Calculated properties

formula & space group & system & theory & result & experiment \\
\hline
MgCNi3 & Pm-3m & -2.4% biaxial strain in the (001) plane, other dimensions held & SCAN & density of states within about 0.2 eV of the Fermi level 0.815 states/eV per atom & - \\
Hf₂WMo₂C₅ & R3̄m & (0001)-plane biaxial strain: -2% & DFT-PBEsol & volume 11 Å³ per atom & - \\
LiAgCuTe2 & C2/m & - & DFT-PBE & density of states within about 0.2 eV of the Fermi level 0.355 states/eV per atom & - \\
SiGe & R3m & - & DFT-PBE & volume 22 Å³ per atom & - \\
TiNbAl6 & C2/m & - & rev-vdW-DF2 & volume 16 Å³ per atom & - \\
Bi₂InGaO₆ & P3̄m1 & - & DFT (LDA) & energy of formation -1.4 eV per atom & - \\
LaLuO₃ & P3m1 & - & DFT-PBE & theoretical smallest direct gap 4.489 eV & LaLuO3 (perovskite, Pnma): optical gap = 5.6 eV \\
CoCu₂Al & P4mm & - & PET-OMat-S (machine-learned potential) & volume 12 Å³ per atom & - \\